{"formula": "GaMe3 adsorbed on bare TiN(111), ending in Ti", "case": "associative (non-dissociative) adsorption at 1.08 nm⁻²", "xc": "vdW-DF2", "remark": "at best metastable, as a reacted form is lower in r2SCAN+rVV10", "shortest bond from adsorbate Ga to surface Ti [Å]": 2.77}